Simulation summary

Task: estimate the LDA result for ZnGeSn2O6 (R3).
Answer: volume 11.9 Å³ per atom

Task: estimate the PBEsol result for the calcium nickel titanium oxide Ca3NiTiO6 (R-3c).
Answer: volume 11.7 Å³ per atom

Task: estimate the PBEsol result for the indium aluminum gallium sulfide In2AlGaS6 (P1).
Answer: volume 23.8 Å³ per atom

Q: What does SevenNet-0 (machine-learned potential) give for the manganese niobium phosphide MnNbP2 (P-3m1)?
A: The volume is 14.9 Å³ per atom.